First-principles data

Zr$_{2}$Be$_{17}$ [R$\bar{3}$m], $\mathrm{V_{Zr}}$[0] center, 38-atom supercell
functional: HSEsol+SOC
DOS near E$_{F}$ (about ±0.4 eV): 0.143 states/eV per atom

CuFr$_{2}$F$_{5}$ [P4/mmm], $\mathrm{O_{F}}$ center (5-fold site), doped with 5% oxygen
functional: DFT-PBEsol
remark: doubtful: the cells may differ in a second way, such as a distortion that only some of them made, so their differences needn't come from the stated change
DOS near E$_{F}$ (about ±0.4 eV): 0.281 states/eV per atom
degree of spin polarisation around E$_{F}$: 66.50 %
net μ$_{spin}$ per cell: 2.995 Bohr magnetons
largest single-site spin moment (m$_{max}$): 1.043 Bohr magnetons

ZnPt$_{7}$Si$_{2}$ [I4/mmm], $\mathrm{Zn_{Pt}}$[0] center (4-fold site), 30-atom supercell
functional: DFT-r2SCAN
DOS near E$_{F}$ (about ±0.4 eV): 0.394 states/eV per atom

uranium iron phosphide (UFe₂P₂) [P4/nmm], Mn_Fe center (4-fold site), doped with 25% manganese
functional: DFT-PBEsol
remark: doubtful: the average over energy may be far from the value at the Fermi level itself, and can even change the other way
DOS near E$_{F}$ (about ±0.4 eV): 1.080 states/eV per atom

Pd2ZnIn [Fm-3m], neutral Zn vacancy, 32-atom cell
functional: DFT-PBEsol
DOS near E$_{F}$ (about ±0.4 eV): 0.389 states/eV per atom

ZnCu$_{3}$Ni$_{4}$ [I4/mmm]
functional: optB86b-vdW
DOS near E$_{F}$ (about ±0.4 eV): 1.330 states/eV per atom

PdTa$_{5}$ [P4/mmm]
functional: DFT-PBEsol
DOS near E$_{F}$ (about ±0.4 eV): 0.962 states/eV per atom

AlAg$_{6}$ [R$\bar{3}$]
functional: DFT-r2SCAN
DOS near E$_{F}$ (about ±0.4 eV): 0.270 states/eV per atom

SnV$_{2}$ZrSe$_{8}$ [P2/m], $\mathrm{Hf_{V}}$ center (site 1 of 2), 1/4 substitution
functional: rVV10
DOS near E$_{F}$ (about ±0.4 eV): 0.498 states/eV per atom
degree of spin polarisation around E$_{F}$: 53.15 %
net μ$_{spin}$ per cell: 2.771 Bohr magnetons
largest single-site spin moment (m$_{max}$): 1.344 Bohr magnetons

ScCoFeGe2 [I-4m2]
functional: HISS
DOS near E$_{F}$ (about ±0.4 eV): 0.284 states/eV per atom

Bi$_{3}$In$_{3}$Se$_{8}$ [R$\bar{3}$m], $\mathrm{Ge_{Bi}}$ center, 1/6 substitution
functional: DFT-r2SCAN
DOS near E$_{F}$ (about ±0.4 eV): 0.204 states/eV per atom

Sn$_{2}$Ru [I4/mcm], $\mathrm{Mg_{Sn}}$ center, 1/16 substitution
functional: DFT-r2SCAN
DOS near E$_{F}$ (about ±0.4 eV): 0.646 states/eV per atom

face-centered cubic Rh, $\mathrm{H_{i}}$[0] center, 27-atom supercell
functional: DFT-PBEsol
DOS near E$_{F}$ (about ±0.4 eV): 1.330 states/eV per atom

Al$_{4}$Au$_{3}$MgSr$_{2}$ [C222]
functional: WC
DOS near E$_{F}$ (about ±0.4 eV): 0.491 states/eV per atom

ordered Hf$_{0.75}$Ti$_{0.25}$N [P4/mmm], $\mathrm{Ti_{Hf}}$[0] center (site 2 of 2), 32-atom supercell
functional: DFT-HSE06
DOS near E$_{F}$ (about ±0.4 eV): 0.323 states/eV per atom

AuV$_{12}$Si$_{3}$ [Pmmm], $\mathrm{Mn_{V}}$ center (site 4 of 5), 1/24 substitution
functional: DFT-r2SCAN
DOS near E$_{F}$ (about ±0.4 eV): 1.082 states/eV per atom

RuPdCaGe$_{2}$ [I$\bar{4}$m2], $\mathrm{Cu_{Pd}}$ center, 1/5 substitution
functional: r2SCAN+rVV10+SOC
DOS near E$_{F}$ (about ±0.4 eV): 0.415 states/eV per atom

Ni$_{2}$VSi$_{3}$ [P$\bar{4}$m2], $\mathrm{Mo_{V}}$ center, 1/4 substitution
functional: r2SCAN+SOC
DOS near E$_{F}$ (about ±0.4 eV): 0.588 states/eV per atom

L12 Pt$_{3}$Co, $\mathrm{Cr_{Co}}$ center, 1/8 substitution
functional: DFT-r2SCAN
DOS near E$_{F}$ (about ±0.4 eV): 0.807 states/eV per atom
degree of spin polarisation around E$_{F}$: -8.95 %
largest single-site spin moment (m$_{max}$): 3.083 Bohr magnetons

Bi2Te3-type In2Te3 [R-3m], Ta substituting for In, 7.14% Ta
functional: MS1
DOS near E$_{F}$ (about ±0.4 eV): 0.271 states/eV per atom

Nb$_{5}$Se$_{4}$ [I4/m], $\mathrm{Co_{Nb}}$ center (12-fold site), 1/15 substitution
functional: DFT-r2SCAN
DOS near E$_{F}$ (about ±0.4 eV): 0.536 states/eV per atom
degree of spin polarisation around E$_{F}$: -3.92 %
net μ$_{spin}$ per cell: 1.017 Bohr magnetons
largest single-site spin moment (m$_{max}$): 1.462 Bohr magnetons

InNi$_{2}$La [P6$_{3}$/mmc], $\mathrm{Y_{La}}$ center, 1/8 substitution
functional: DFT-r2SCAN
DOS near E$_{F}$ (about ±0.4 eV): 0.661 states/eV per atom

BaPt4Ge12 [Im-3], Ag substituting for Pt, 1 in 8
functional: optB88-vdW
DOS near E$_{F}$ (about ±0.4 eV): 0.471 states/eV per atom

ordered W$_{0.5}$Mo$_{0.5}$Ru$_{2}$Ir [Amm2], $\mathrm{V_{Ir}}$[0] center, 32-atom supercell
functional: vdW-DF-cx
DOS near E$_{F}$ (about ±0.4 eV): 0.797 states/eV per atom